Computed values

formula & space group & functional & calculated smallest direct gap [eV] \\
\hline
monoclinic In$_{5}$AlSb$_{4}$As$_{2}$ & Cm, No. 8 & HSE06 hybrid DFT & 0.265 \\